Computed values

compound, space group, case, measured, functional, remark, result
FeNi3, "Pmmn, orthorhombic", -, -, r2SCAN, -, mean surface energy of the equilibrium shape 2.38 J/m²; flatness of the equilibrium shape 1.01; elongation of the equilibrium shape 1.03; sphericity of the equilibrium shape 0.95; formation energy of a 5 nm particle 0.111 eV per atom
Pb2GeO4 (lead orthogermanate), "P42/mbc, tetragonal", face: (0 0 1), -, r2SCAN, -, mean surface energy of the equilibrium shape 0.35 J/m²; flatness of the equilibrium shape 1; elongation of the equilibrium shape 1.18; formation energy of a 5 nm particle -1.451 eV per atom; share of the equilibrium shape on {001} 0.0 %
CaGe3, "R-3m, rhombohedral", -, -, r2SCAN+rVV10, -, mean surface energy of the equilibrium shape 0.88 J/m²; share of the equilibrium shape on its main form of face 32 %; flatness of the equilibrium shape 1.05; elongation of the equilibrium shape 1; sphericity of the equilibrium shape 0.94; formation energy of a 5 nm particle -0.229 eV per atom
BaCu2O4, "P4/mbm, tetragonal", -, -, r2SCAN+U, -, mean surface energy of the equilibrium shape 0.51 J/m²; share of the equilibrium shape on its main form of face 85 %; flatness of the equilibrium shape 1; elongation of the equilibrium shape 3.34; formation energy of a 5 nm particle -1.272 eV per atom
Hf7TeO16, "P21, monoclinic", face: (1 1 -4), -, r2SCAN, -, mean surface energy of the equilibrium shape 0.68 J/m²; share of the equilibrium shape on its main form of face 59 %; elongation of the equilibrium shape 1.03
rock-salt NbC, Fm-3m, -, mean surface energy 2.35 J/m², r2SCAN, -, mean surface energy of the equilibrium shape 1.54 J/m²; share of the equilibrium shape on its main form of face 100 %; flatness of the equilibrium shape 1; elongation of the equilibrium shape 1; formation energy of a 5 nm particle -0.476 eV per atom
CsRbNi9In11, "R3m, rhombohedral", -, -, r2SCAN+rVV10, -, mean surface energy of the equilibrium shape 0.30 J/m²; share of the equilibrium shape on its main form of face 82 %; flatness of the equilibrium shape 8.41; elongation of the equilibrium shape 1; sphericity of the equilibrium shape 0.48
Ti6Al2Sn2N3, "R-3m, rhombohedral", -, -, r2SCAN, -, mean surface energy of the equilibrium shape 0.54 J/m²; share of the equilibrium shape on its main form of face 71 %; flatness of the equilibrium shape 4.62; elongation of the equilibrium shape 1; formation energy of a 5 nm particle -0.999 eV per atom
NaSrZr2Zn6, "R3m, rhombohedral", -, -, r2SCAN+rVV10, -, mean surface energy of the equilibrium shape 0.61 J/m²; share of the equilibrium shape on its main form of face 68 %; flatness of the equilibrium shape 4.3; elongation of the equilibrium shape 1; sphericity of the equilibrium shape 0.66; formation energy of a 5 nm particle -0.095 eV per atom
KAlTeSe, "Fmmm, orthorhombic", -, -, r2SCAN+rVV10, -, mean surface energy of the equilibrium shape 0.35 J/m²; share of the equilibrium shape on its main form of face 20 %; flatness of the equilibrium shape 1.28; elongation of the equilibrium shape 1.44; sphericity of the equilibrium shape 0.91; formation energy of a 5 nm particle -1.040 eV per atom
WO3 (tungsten trioxide), "P-3m1, trigonal", -, -, r2SCAN, -, mean surface energy of the equilibrium shape 0.50 J/m²; share of the equilibrium shape on its main form of face 58 %; flatness of the equilibrium shape 1.34; elongation of the equilibrium shape 1; sphericity of the equilibrium shape 0.83; formation energy of a 5 nm particle -2.243 eV per atom
V14N15, "P-6m2, hexagonal", -, -, r2SCAN, -, mean surface energy of the equilibrium shape 1.14 J/m²; share of the equilibrium shape on its main form of face 73 %; elongation of the equilibrium shape 1
Zn5Se4F2, "I41/amd, tetragonal", -, -, r2SCAN+rVV10, -, mean surface energy of the equilibrium shape 0.69 J/m²; share of the equilibrium shape on its main form of face 50 %; flatness of the equilibrium shape 1; elongation of the equilibrium shape 1.36; sphericity of the equilibrium shape 0.87; formation energy of a 5 nm particle -1.169 eV per atom
Nb5Pb2Te2, "Cmmm, orthorhombic", -, -, r2SCAN+rVV10, -, mean surface energy of the equilibrium shape 0.68 J/m²; share of the equilibrium shape on its main form of face 59 %; flatness of the equilibrium shape 3.25; elongation of the equilibrium shape 1; sphericity of the equilibrium shape 0.74; formation energy of a 5 nm particle 0.022 eV per atom
BaAgC8, "P6mm, hexagonal", -, -, r2SCAN+rVV10, -, mean surface energy of the equilibrium shape 0.70 J/m²; share of the equilibrium shape on its main form of face 71 %; flatness of the equilibrium shape 6.8; elongation of the equilibrium shape 1; sphericity of the equilibrium shape 0.55; formation energy of a 5 nm particle 0.088 eV per atom
Zr13C8Se8, "R-3m, rhombohedral", -, -, r2SCAN, with most of the surface rearranged, mean surface energy of the equilibrium shape 0.95 J/m²; share of the equilibrium shape on its main form of face 54 %; flatness of the equilibrium shape 1.39; elongation of the equilibrium shape 1; sphericity of the equilibrium shape 0.87; formation energy of a 5 nm particle -1.114 eV per atom
Na6CrO4(O2)2, "P21/m, monoclinic", -, -, r2SCAN, -, mean surface energy of the equilibrium shape 0.37 J/m²; share of the equilibrium shape on its main form of face 31 %; flatness of the equilibrium shape 1.32; elongation of the equilibrium shape 1.03; formation energy of a 5 nm particle -1.511 eV per atom
BaNbTcO7, "R-3, rhombohedral", -, -, r2SCAN, -, mean surface energy of the equilibrium shape 0.27 J/m²; share of the equilibrium shape on its main form of face 51 %; flatness of the equilibrium shape 1.84; elongation of the equilibrium shape 1; sphericity of the equilibrium shape 0.83; formation energy of a 5 nm particle -2.421 eV per atom
Mg12O11, "P4/mmm, tetragonal", -, -, r2SCAN, -, mean surface energy of the equilibrium shape 0.77 J/m²; share of the equilibrium shape on its main form of face 51 %; flatness of the equilibrium shape 1.96; elongation of the equilibrium shape 1; sphericity of the equilibrium shape 0.76; formation energy of a 5 nm particle -2.721 eV per atom
Sr4MnO6, "R-3c, rhombohedral", -, -, PBEsol, -, mean surface energy of the equilibrium shape 0.97 J/m²; share of the equilibrium shape on its main form of face 43 %; flatness of the equilibrium shape 1; elongation of the equilibrium shape 1.27; sphericity of the equilibrium shape 0.94; formation energy of a 5 nm particle -2.509 eV per atom
CaWO4 (calcium tungstate), "Pbcn, orthorhombic", -, -, r2SCAN, with most of the surface rearranged, mean surface energy of the equilibrium shape 0.51 J/m²; share of the equilibrium shape on its main form of face 64 %; flatness of the equilibrium shape 1.16; elongation of the equilibrium shape 1.03; sphericity of the equilibrium shape 0.88; formation energy of a 5 nm particle -2.784 eV per atom
Ta3PdGa2C, Fd-3m, -, -, r2SCAN, -, mean surface energy of the equilibrium shape 2.42 J/m²; flatness of the equilibrium shape 1; elongation of the equilibrium shape 1; sphericity of the equilibrium shape 0.97; formation energy of a 5 nm particle -0.341 eV per atom
BaSc2Se4, "Cmcm, orthorhombic", -, -, r2SCAN+rVV10, -, mean surface energy of the equilibrium shape 0.61 J/m²; share of the equilibrium shape on its main form of face 43 %; flatness of the equilibrium shape 1.17; elongation of the equilibrium shape 1.2; sphericity of the equilibrium shape 0.89; formation energy of a 5 nm particle -1.974 eV per atom
FeSn(BO3)2, R-3, -, -, r2SCAN, -, mean surface energy of the equilibrium shape 0.95 J/m²; share of the equilibrium shape on its main form of face 47 %; flatness of the equilibrium shape 1.23; elongation of the equilibrium shape 1; sphericity of the equilibrium shape 0.90; formation energy of a 5 nm particle -2.050 eV per atom